1. monoclinic hafnium oxide, Nb substitutional on Hf, ground-state configuration in each charge state: r2SCAN (remark: not checked against measurements) relaxation volume for q = -1, E_F at the VBM 3.0 Å³, relaxation volume in charge state -1 with the Fermi level at the conduction band minimum 2.1 Å³
2. 4H-silicon carbide (P6₃mc, No. 186), pair made of a Be substitutional on Si and an Al substitutional on Si, ground-state configuration in each charge state: DD-r²SCAN (remark: the spin is unsure; not checked against measurements) relaxation volume for q = -1, E_F at the VBM 3.6 Å³, relaxation volume in charge state -1 with the Fermi level at the conduction band minimum 3.1 Å³, strain derivative of the defect formation energy, dE_f/dε, for biaxial tension in the (001) plane, q = -1, E_F at the VBM -9 meV/%, dE_f/dε for uniaxial stress ∥ [100] (ε > 0 in tension, q = -1, E_F = E_VBM, min. over orientations) -24 meV/%, strain coefficient of the formation energy (tension positive) for uniaxial loading along [100] with free lateral relaxation, most positive over orientations, charge -1, Fermi level at E_V 38 meV/%
3. α-Al2O3 (R-3c), Ca on Al's site next to a vacancy of O, in its lowest form at each charge: DD-r²SCAN (remark: not checked against measurements) relaxation volume for q = +1, E_F at the VBM 9.3 Å³, relaxation volume in charge state +1 with the Fermi level at the conduction band minimum 17.3 Å³, strain derivative of the defect formation energy, dE_f/dε, for biaxial tension in the (001) plane, q = +1, E_F at the VBM -229 meV/%, dE_f/dε for uniaxial stress ∥ [100] (ε > 0 in tension, q = +1, E_F = E_VBM, min. over orientations) -124 meV/%, strain coefficient of the formation energy (tension positive) for uniaxial loading along [100] with free lateral relaxation, most positive over orientations, charge +1, Fermi level at E_V -17 meV/%
4. wurtzite AlN (P63mc), Ca on Al's site next to Ge on Al's site, in its lowest form at each charge: DD-r²SCAN (remark: the pair may not be bound; not checked against measurements) relaxation volume for q = -2, E_F at the VBM 21.8 Å³, relaxation volume in charge state -2 with the Fermi level at the conduction band minimum 7.8 Å³, strain derivative of the defect formation energy, dE_f/dε, for biaxial tension in the (001) plane, q = -2, E_F at the VBM -558 meV/%, dE_f/dε for uniaxial stress ∥ [100] (ε > 0 in tension, q = -2, E_F = E_VBM, min. over orientations) -208 meV/%, strain coefficient of the formation energy (tension positive) for uniaxial loading along [100] with free lateral relaxation, most positive over orientations, charge -2, Fermi level at E_V -193 meV/%